Computed values

When AgAl [P-6m2, hexagonal] ((1+1) SL) is calculated with GW (G₀W₀@PBEsol), the DOS within ~0.4 eV of EF is 0.247 states/eV per atom.
When Bi2CuFe3Sb2Te4 [P1, triclinic] ((2+2) SL) is calculated with PBEsol (remark: not the ground state), the DOS within ~0.4 eV of EF is 0.877 states/eV per atom, the spin polarization around the Fermi energy is -57.19 % and the maximum spin magnetic moment on a single atom is 2.480 μ_B.
We ran PBEsol on GeTi3 [Pm-3n, cubic] and found that its DOS within ~0.4 eV of EF is 1.397 states/eV per atom.
When CaGaPd2Sr [P2, monoclinic] ((2+2) SL) is calculated with r2SCAN+D3(BJ), the DOS within ~0.4 eV of EF is 0.453 states/eV per atom.
We ran r2SCAN on NdCo2Cd [Pmma] (remark: doubtful) and found that its DOS within ~0.4 eV of EF is 1.035 states/eV per atom.
When molybdenum diarsenide [C2/m, monoclinic] is calculated with rev-vdW-DF2, the DOS within ~0.4 eV of EF is 0.407 states/eV per atom.
When AuCuTi [P6/mmm, hexagonal] ((1+1) SL) is calculated with PBEsol, the DOS within ~0.4 eV of EF is 0.724 states/eV per atom.
When HfSe2Te6Ti2Zr [Pm, monoclinic] ((1+1) SL) is calculated with M11-L, the DOS within ~0.4 eV of EF is 0.383 states/eV per atom.